Ni₂CuSn [Fm-3m, cubic]
functional: r2SCAN
Ni 3d contribution to N(E_F) in states per eV per Ni atom: 0.62
Cu 3d contribution to N(E_F) in states per eV per Cu atom: 0.12
Sn 5s contribution to N(E_F) in states per eV per Sn atom: 0.052
Sn 5p contribution to N(E_F) in states per eV per Sn atom: 0.38